{"formula": "HfCr2MgS6", "sg": "No. 146", "xc": "r²SCAN", "basal-plane hole effective mass [m0]": 4.6, "hole effective mass along c [m0]": 1.5}
{"formula": "Na2InTiS4", "sg": "P2/m", "xc": "r²SCAN", "hole eff. mass (2° from a) [m0]": 2.4, "hole eff. mass (b direction) [m0]": 3.0, "hole effective mass mh* at 2° from the (001) normal [m0]": 12}